Calculated properties

Iridium incorporated on the bismuth sublattice in BiSbTe3 (P2/m) (an ordered alloy, in the growth that favours it most, with chemical potentials relative to the elements of -1.13 eV for Ir and -0.67 eV for Bi) was studied in r²SCAN+rVV10 with HSE06 band edges (remark: an unsure finite-size correction; not checked against measurements), where its energy of formation for net charge 0 with the electron chemical potential at the VBM equals 1.19 eV and its formation energy with the Fermi level at midgap equals 1.19 eV.

Within LC-ωPBE-D3(BJ)/SMD//B3LYP-D4 with no outer waters, the aqueous conversion of [Sn(C6H5O7)(OH)2(H2O)]⁻ (octahedral, singlet, ligand bound by 1 alcohol O and 2 carboxyl O, protonated at carboxyl O) to [Sn(C6H6O7)(OH)3(H2O)]⁻ (octahedral, singlet, ligand bound by 1 alcohol O and 1 carboxyl O, protonated at carboxyl O ×2) (balanced by liquid water; ligand, in any protonation state: citrate) (remark: not checked against measurements) is found to have a standard Gibbs energy change at 25 °C of 34.0 kJ mol⁻¹.

substitutional Cu at the Ni site of the Σ5 (210)[001] symmetric tilt grain boundary in CsCl-type NiAl (one solute atom per 0.73 nm²) was studied in RPBE (remark: not checked against measurements), where its Δ(2γ_int) per solute atom in the Rice-Wang model, solute at its most stable site on either fracture surface (negative = embrittling) equals -0.46 eV.

Within GGA-PBEsol, the band of the O-H stretch of weakly hydrogen-bonded OH bonded to Si (the higher in wavenumber of 2 such; 4 modes per cell) on OH-terminated α-cristobalite SiO2(101) with 4.9 single Si-OH groups per nm² (1.6 nm² cell) is found to have an average bond length for the stretching mode of 0.979 Å.